DFT results

We ran r2SCAN+rVV10 on germanium(II) bromide (GeBr2) [P-3, No. 147] and found that its E_form is -0.6 eV/atom.

When cubic K2LiAlF6 is calculated with DFT-r2SCAN, the clamped-ion dielectric permittivity ε(∞) is 2.03, the lowest optic-mode frequency ω_opt,min is 125 cm⁻¹ and the highest phonon frequency at Γ with the non-analytical term correction is 653 cm⁻¹.

We ran DFT-r2SCAN on AgNbO3 [Pm-3m] and found that its averaged effective mass of the heavier carrier type (electron or hole) is 1.85 m₀.

We ran DFT-r2SCAN on Nb2ReRu [Fm-3m, No. 225] and found that its E_form is -0.3 eV/atom.